According to PBEsol, a Mg atom occupying an In lattice site in delafossite silver indium oxide [No. 166] (25% Mg doping) has a cell length a of 3.227 Å, a c lattice constant of 18.60 Å, a mean distance between the dopant and its 6 nearest neighbours of 2.119 Å and a ΔV/V (per-atom volumes) of -4.298 %.

At the PET-OMat-S (machine-learned potential) level, a neutral vacancy on the N sublattice (site 3 of 8) in SnGe3Si2N8 [No. 6] (42-atom supercell, referenced to the pure elements) shows a formation energy of 3.7 eV.